orthorhombic GeSiCSn in Pmn2_1, orthorhombic, uniaxially strained by -2% along [001] by PBEsol (remark: doubtful: the gap is so narrow that the bands may be crossed or inverted) => calculated direct gap Eg,dir 0.120 eV
tetragonal Ca2NaSb3O10 in P4/mmm, tetragonal by r²SCAN => V/N 13.8 Å³ per atom
cubic indium nitride (InN) in F-43m, cubic by PBEsol => modulus of rigidity (Hill average) 53.08 GPa, polycrystalline Young's modulus (Hill) 141.1 GPa, E − EWZ 10.70 meV atom⁻¹, Poisson's ratio (Hill) 0.329, empirical Vickers hardness estimate 8.015 GPa, polycrystalline longitudinal elastic wave velocity vl 5.481 km/s; vs measured: InN (wurtzite, P63mc): Knoop hardness = 1140 kgf/mm²
niobium disulfide (NbS2), free-standing 2D crystal by LDA => workfunction 6.27 eV